reaction Mo(PhEt)* + O* → Mo* + cyclo[C(CH2CH3)(O)CHCHCHCHCH]* on Mo(321), PhEt: ethylbenzene | harmonic transition-state theory on r2SCAN+rVV10//rev-vdW-DF2 (remark: the same calculation in rev-vdW-DF2 missed its lab check on barriers; an adsorbate's ring lies on the surface, and has nearly left its metal; the saddle is only one stage's, and another may be higher; the barrier may be too low, as DFT didn't follow the whole path; DFT didn't follow the whole path) | log10 of the site-normalized forward rate constant in s⁻¹ at unit coverages, 200 °C: -15.5 | log10 of the site-normalized forward rate constant in s⁻¹ at unit coverages, 300 °C: -10.5 | log10 of the site-normalized forward rate constant in s⁻¹ at unit coverages, 400 °C: -7.1
reaction Ru(C2H5)Cp(CO)2* + H* → RuCp(CO)2* + C2H6* on Ru(10-11) | harmonic transition-state theory on optB88-vdW//rev-vdW-DF2 (remark: the same calculation in rev-vdW-DF2 missed its lab check on barriers; the barrier may be far too high, as the path may not begin at the reactant's lowest pose) | log10 of the site-normalized forward rate constant in s⁻¹ at unit coverages, 200 °C: -4.4 | log10 of the site-normalized forward rate constant in s⁻¹ at unit coverages, 300 °C: -1.2 | log10 of the site-normalized forward rate constant in s⁻¹ at unit coverages, 400 °C: 1.0 | log₁₀(k_−1/s⁻¹), reverse step, per site with θ = 1 for each reacting adsorbate, T = 300 °C: -10.2
reaction AlH3(N(CH3)3)* → AlH2(N(CH3)3)* + H* on Al-terminated θ-CuAl2(001) precovered with 2.2 Me-amd per nm², 1.83 nm² cell, Me-amd: N,N'-dimethylacetamidinate | harmonic transition-state theory on rev-vdW-DF2 (remark: this method missed its lab check on clean surfaces' barriers; the layer has a lower arrangement that the search missed; the layer rearranges into a higher form than its reference, and a lower one may exist; may be too fast, as any rise to the separated fragments isn't counted) | decadic logarithm of the forward rate coefficient in s⁻¹ at 200 °C: 5.1 | decadic logarithm of the forward rate coefficient in s⁻¹ at 300 °C: 6.6 | decadic logarithm of the forward rate coefficient in s⁻¹ at 400 °C: 7.7 | log10 of the reactive sticking coefficient at 300 °C, neglecting site blocking by the layer: -1.6
reaction Ir(CH2CHCHCH2)(Cp)* → Ir(Cp)* + CH2CHCHCH2* on Ir(111) precovered with 5.6 NH per nm², slab area 1.61 × 10⁻¹⁴ cm² per cell | harmonic transition-state theory on RPBE//rev-vdW-DF2 (remark: the layer rearranges into a lower form than its reference; the layer has a lower arrangement that the search missed; counts from the reactant's rearranged layer; the top may be too high, as its layer is in a higher form than the reactant's; the search may have missed a lower arrangement of the layer; DFT didn't follow the whole path; may be too fast, as any rise to the separated fragments isn't counted; the reactant is unbound in this method, so this means little) | decadic logarithm of the forward rate coefficient in s⁻¹ at 200 °C: -17.1 | decadic logarithm of the forward rate coefficient in s⁻¹ at 300 °C: -11.7 | decadic logarithm of the forward rate coefficient in s⁻¹ at 400 °C: -7.9
elementary step CO<sub>2</sub>* → CO* + O* on D0₂₃-type ZrAl<sub>3</sub>(110) with Al termination | harmonic transition-state theory on r2SCAN+rVV10//rev-vdW-DF2 (remark: the same calculation in rev-vdW-DF2 missed its lab check on barriers) | decadic logarithm of the forward rate coefficient in s⁻¹ at 200 °C: 11.2 | decadic logarithm of the forward rate coefficient in s⁻¹ at 300 °C: 11.5 | decadic logarithm of the forward rate coefficient in s⁻¹ at 400 °C: 11.7 | log₁₀(k_−1/s⁻¹), reverse step, per site with θ = 1 for each reacting adsorbate, T = 300 °C: 0.2 | log10 of the reactive sticking probability at 300 °C: 0.0
dissociation of adsorbed SiHCl into adsorbed SiCl and H on Rh(100) | harmonic transition-state theory on rev-vdW-DF2 (remark: this method missed its lab check on barriers; the saddle is mainly another motion than the bond's breaking) | decadic logarithm of the forward rate coefficient in s⁻¹ at 200 °C: 9.4 | decadic logarithm of the forward rate coefficient in s⁻¹ at 300 °C: 9.9 | decadic logarithm of the forward rate coefficient in s⁻¹ at 400 °C: 10.3 | log₁₀(k_−1/s⁻¹), reverse step, per site with θ = 1 for each reacting adsorbate, T = 300 °C: -1.3
the reaction SiH3N(CH3)2* → N(CH3)2* + SiH3* on Si-terminated CoSi2(111) precovered with 3.4 acac per nm², 1.49 nm² cell, acac: acetylacetonate | harmonic transition-state theory on r2SCAN+rVV10//rev-vdW-DF2 (remark: the same calculation in rev-vdW-DF2 missed its lab check on clean surfaces' barriers; the surface itself rearranges; the layer rearranges into a lower form than its reference; an adsorbed state may be short-lived; it may split as it lands; the layer has a lower arrangement that the search missed; counts from the reactant's rearranged layer; the top may be too high, as its layer is in a higher form than the reactant's; may be too fast, as any rise to the separated fragments isn't counted) | decadic logarithm of the forward rate coefficient in s⁻¹ at 200 °C: -8.0 | decadic logarithm of the forward rate coefficient in s⁻¹ at 300 °C: -5.1 | decadic logarithm of the forward rate coefficient in s⁻¹ at 400 °C: -3.0
elementary step cyclo[CH<sub>2</sub>CH<sub>2</sub>CH<sub>2</sub>CHCH]* → cyclo[CH<sub>2</sub>CH<sub>2</sub>CHCHCH]* + H* on the Hf/N-terminated HfN(100) surface | harmonic transition-state theory on r2SCAN+rVV10//rev-vdW-DF2 (remark: the same calculation in rev-vdW-DF2 missed its lab check on barriers) | decadic logarithm of the forward rate coefficient in s⁻¹ at 200 °C: 4.7 | decadic logarithm of the forward rate coefficient in s⁻¹ at 300 °C: 6.2 | decadic logarithm of the forward rate coefficient in s⁻¹ at 400 °C: 7.2 | log₁₀(k_−1/s⁻¹), reverse step, per site with θ = 1 for each reacting adsorbate, T = 300 °C: 3.2 | log10 of the reactive sticking probability at 300 °C: 0.0
H elimination from cyclo[CH<sub>2</sub>CH<sub>2</sub>CHCHCH]* to give CpH* and H* on the Si/Ti-terminated (0001) facet of Ti<sub>5</sub>Si<sub>3</sub> | harmonic transition-state theory on RPBE//rev-vdW-DF2 (remark: the program warned about an electronic state) | decadic logarithm of the forward rate coefficient in s⁻¹ at 200 °C: 6.6 | decadic logarithm of the forward rate coefficient in s⁻¹ at 300 °C: 7.9 | decadic logarithm of the forward rate coefficient in s⁻¹ at 400 °C: 8.8 | log₁₀(k_−1/s⁻¹), reverse step, per site with θ = 1 for each reacting adsorbate, T = 300 °C: -0.2
Ru(CH₃)F₄* + H* → RuF₄* + CH₄* step on the (110) surface of RuAl with mixed Al/Ru termination | harmonic transition-state theory on r2SCAN+rVV10//rev-vdW-DF2 (remark: the same calculation in rev-vdW-DF2 missed its lab check on barriers; the barrier may be far too high, as the top wasn't joined to the reactant; no saddle, as the path falls straight to the products; the slab's lower magnetic state isn't used) | log10 of the site-normalized forward rate constant in s⁻¹ at unit coverages, 200 °C: -1.6 | log10 of the site-normalized forward rate constant in s⁻¹ at unit coverages, 300 °C: 1.0 | log10 of the site-normalized forward rate constant in s⁻¹ at unit coverages, 400 °C: 2.9
reaction Ni(tmeda)Cl2* + Al* → Ni(tmeda)Cl* + AlCl* on Al-terminated NiAl(100), tmeda: tetramethylethylenediamine | harmonic transition-state theory on r2SCAN+rVV10//rev-vdW-DF2 (remark: the same calculation in rev-vdW-DF2 missed its lab check on barriers; the barrier may be too low, as DFT didn't follow the whole path; the barrier may be far too high, as the path may not begin at the reactant's lowest pose) | log10 of the site-normalized forward rate constant in s⁻¹ at unit coverages, 200 °C: -0.1 | log10 of the site-normalized forward rate constant in s⁻¹ at unit coverages, 300 °C: 2.5 | log10 of the site-normalized forward rate constant in s⁻¹ at unit coverages, 400 °C: 4.3 | log₁₀(k_−1/s⁻¹), reverse step, per site with θ = 1 for each reacting adsorbate, T = 300 °C: 2.8
the reaction Al(acac)(CH3)2* → Al(CH3)2* + acac* on Co(0001), acac: acetylacetonate | harmonic transition-state theory on optB88-vdW//rev-vdW-DF2 (remark: the same calculation in rev-vdW-DF2 missed its lab check on barriers; a lower path, on which other bonds change too, may exist; only an estimate, as no saddle converged; further bonds break past the saddle) | decadic logarithm of the forward rate coefficient in s⁻¹ at 200 °C: -2.4 | decadic logarithm of the forward rate coefficient in s⁻¹ at 300 °C: 0.3 | decadic logarithm of the forward rate coefficient in s⁻¹ at 400 °C: 2.1 | log₁₀(k_−1/s⁻¹), reverse step, per site with θ = 1 for each reacting adsorbate, T = 300 °C: 6.3 | log10 of the reactive sticking probability at 300 °C: -8.6
reaction Ni(EtCp)2* → Ni(EtCp)* + (EtCp)* on Ni/Si-terminated NiSi(111) precovered with 1.3 (EtCp) per nm², slab area 1.54 × 10⁻¹⁴ cm² per cell | harmonic transition-state theory on rev-vdW-DF2 (remark: this method missed its lab check on clean surfaces' barriers; DFT didn't follow the whole path) | decadic logarithm of the forward rate coefficient in s⁻¹ at 200 °C: -1.1 | decadic logarithm of the forward rate coefficient in s⁻¹ at 300 °C: 1.3 | decadic logarithm of the forward rate coefficient in s⁻¹ at 400 °C: 3.1 | log₁₀(k_−1/s⁻¹), reverse step, per site with θ = 1 for each reacting adsorbate, T = 300 °C: -19.1